{"formula": "zincblende BN", "case": "defect pair of a substitutional S impurity at the N site and a substitutional C impurity at the B site, charge +1, spin 1/2, about C3v symmetry, nucleus: B with 3 N at 1.53 to 1.54 Å and 1 S at 1.77 Å, 3.08 Å from the atom with the most spin, mean of 3 alike", "xc": "PBEsol on HSE06 geometries", "¹¹B isotropic HFCC [MHz]": -3.81, "A_dip(¹¹B) (A∥ = A_iso + 2A_dip) [MHz]": -0.56, "e²qQ/h for ¹¹B [MHz]": 0.64, "∫(ρ↑ − ρ↓) dV over the atom's Voronoi cell [electrons]": 0.010}